{"formula": "PtSbSe", "sg": "P2_13", "case": "(001)-oriented surface, 6.3 Å film", "xc": "MACE-MPA-0 (machine-learned potential)", "surface energy [J/m²]": 0.42}
{"formula": "YRh2B2C", "sg": "I4/mmm", "case": "(100)-oriented surface, 7.5 Å film", "xc": "r²SCAN", "surface energy [J/m²]": 2.01}
{"formula": "zirconium vanadium nitride Zr2VN3", "sg": "Immm", "case": "(010)-oriented surface, 8.9 Å film", "xc": "MACE-MPA-0 (machine-learned potential)", "surface energy [J/m²]": 1.35}
{"formula": "Hf2Nb2CN3", "sg": "P2/m", "case": "(110)-oriented surface, 8.0 Å film", "xc": "PBEsol", "surface energy [J/m²]": 2.33}
{"formula": "zirconium gold carbide Zr2AuC", "sg": "Cmcm", "case": "(001)-oriented surface, 4.7 Å film", "xc": "PET-OMat-S (machine-learned potential)", "surface energy [J/m²]": 1.45}
{"formula": "silver sulfide AgS2", "sg": "Pa-3", "case": "(001)-oriented surface, 6.1 Å film", "xc": "r²SCAN", "surface energy [J/m²]": 0.32}
{"formula": "Sr2MgNiIn6", "sg": "P-3m1", "case": "(10-10) surface, 17.9 Å film", "xc": "SevenNet-0 (machine-learned potential)", "surface energy [J/m²]": 0.37}
{"formula": "Hf2N2O", "sg": "P2_1/m", "case": "(010)-oriented surface, 6.8 Å film", "xc": "SevenNet-l3i5 (machine-learned potential)", "surface energy [J/m²]": 1.39}
{"formula": "intermetallic Ta2W5", "sg": "R-3m", "case": "(0001)-oriented surface, 6.4 Å film", "xc": "PBEsol", "surface energy [J/m²]": 3.87}
{"formula": "intermetallic ScRhCoIn", "sg": "F-43m", "case": "(110)-oriented surface, 4.4 Å film", "xc": "SevenNet-0 (machine-learned potential)", "surface energy [J/m²]": 1.37}
{"formula": "intermetallic CaIrGaAl", "sg": "R3m", "case": "(11-20)-oriented surface, 12.8 Å film", "xc": "r²SCAN", "surface energy [J/m²]": 1.32}
{"formula": "Ba2PI", "sg": "R-3m", "case": "(11-20)-oriented surface, 4.7 Å film", "xc": "r²SCAN", "surface energy [J/m²]": 0.46}
{"formula": "SrTiF6", "sg": "R-3m", "case": "(11-20) surface, 7.2 Å film", "xc": "r²SCAN+SOC", "remark": "doubtful: it includes the strain energy of another functional's geometry", "surface energy [J/m²]": 0.17}
{"formula": "barium magnesium aluminum arsenide Ba2MgAl2As4", "sg": "C2/m", "case": "(010)-oriented surface, 8.1 Å film", "xc": "r²SCAN+rVV10", "surface energy [J/m²]": 1.00}
{"formula": "Nb2IrCo3", "sg": "P63/mmc", "case": "(10-10) surface, 8.2 Å film", "xc": "HSE06", "remark": "doubtful: it includes the strain energy of another functional's geometry", "surface energy [J/m²]": 2.71}
{"formula": "yttrium indium nitride Y6In2N", "sg": "Fm-3m", "case": "(111)-oriented surface, 16.6 Å film", "xc": "HSE06", "remark": "doubtful: it includes the strain energy of another functional's geometry", "surface energy [J/m²]": 1.02}
{"formula": "intermetallic Ca2Cu2Ga", "sg": "Immm", "case": "(100)-oriented surface, 4.2 Å film", "xc": "LDA", "surface energy [J/m²]": 1.24}
{"formula": "intermetallic Zr5Al3", "sg": "I4/mcm", "case": "(101)-oriented surface, 9.6 Å film", "xc": "PBEsol", "surface energy [J/m²]": 1.82}
{"formula": "HfPdNi", "sg": "I4mm", "case": "(110) surface, 9.3 Å film", "xc": "mBEEF", "remark": "doubtful: it includes the strain energy of another functional's geometry", "surface energy [J/m²]": 1.54}
{"formula": "ε-TaN", "sg": "P-62m", "case": "(10-10)-oriented surface, 16.5 Å film", "xc": "PET-OMat-S (machine-learned potential)", "surface energy [J/m²]": 2.12}
{"formula": "CrIr2Rh", "sg": "I-4m2", "case": "(100) surface, 3.8 Å film", "xc": "r²SCAN", "remark": "doubtful", "surface energy [J/m²]": 2.62}
{"formula": "intermetallic Nb2Co3Ag", "sg": "Ama2", "case": "(010)-oriented surface, 8.3 Å film", "xc": "r²SCAN", "surface energy [J/m²]": 2.14}
{"formula": "potassium vanadium oxide K3VO4", "sg": "I-42m", "case": "(100)-oriented surface, 5.6 Å film", "xc": "BLYP", "remark": "doubtful: it includes the strain energy of another functional's geometry", "surface energy [J/m²]": 0.34}
{"formula": "intermetallic CrRu3", "sg": "Pmmn", "case": "(100)-oriented surface, 8.4 Å film", "xc": "r²SCAN", "surface energy [J/m²]": 2.58}
{"formula": "intermetallic Ag4Cu", "sg": "C2/m", "case": "(100)-oriented surface, 9.4 Å film", "xc": "LDA", "remark": "doubtful: it includes the strain energy of another functional's geometry", "surface energy [J/m²]": 1.39}
{"formula": "intermetallic Fe4Pt", "sg": "I4/m", "case": "(110)-oriented surface, 13.8 Å film", "xc": "r²SCAN", "surface energy [J/m²]": 2.65}
{"formula": "Ga3NPAs", "sg": "Imm2", "case": "(100)-oriented surface, 7.4 Å film", "xc": "MS2", "remark": "doubtful: it includes the strain energy of another functional's geometry", "surface energy [J/m²]": 0.68}
{"formula": "rhombohedral DyOF", "case": "(0001)-oriented surface, 12.6 Å film", "xc": "PBEsol", "surface energy [J/m²]": 1.15}
{"formula": "intermetallic Zr6IrCu5", "sg": "Cmmm", "case": "(010)-oriented surface, 6.8 Å film", "xc": "HSE06", "remark": "doubtful: it includes the strain energy of another functional's geometry", "surface energy [J/m²]": 1.80}
{"formula": "intermetallic FePd3", "sg": "I4/mmm", "case": "(100)-oriented surface, 3.8 Å film", "xc": "HSE06", "remark": "doubtful: it includes the strain energy of another functional's geometry", "surface energy [J/m²]": 1.47}
{"formula": "ordered In0.25Al0.75N", "sg": "R3m", "case": "(11-20)-oriented surface, 6.4 Å film", "xc": "SevenNet-0 (machine-learned potential)", "surface energy [J/m²]": 1.55}
{"formula": "intermetallic MnGa12", "sg": "Im-3", "case": "(001)-oriented surface, 3.7 Å film", "xc": "r²SCAN", "surface energy [J/m²]": 0.64}